DFT results

Compound	System	Functional	Remark	Initial-state O 1s core-level shift (CLS) from the mean O binding energy in the defect-free film [eV]	O 1s binding energy shift without final-state effects, relative to the same atom in the absence of the defect [eV]
a-InGaZnO₄ at a low density of 4.75 g/cm³	O atom (bonded to 2 Ga and 1 Zn; 3.35 Å from the defect) at an O vacancy (charge +2; the missing O was bonded to 2 In and 2 Zn; nearest metals Zn at 1.9 Å, Zn at 2.3 Å, In at 2.3 Å, In at 3.0 Å and Zn at 3.3 Å)	DFT (r2SCAN)	not checked against measurements; a learned potential made the glass; the structure isn't a minimum in HSE06; includes a lasting rearrangement of the glass; without the cell's charged background, about 0.2 eV higher per unit of positive charge; with the core hole its sign may differ	0.25	-0.08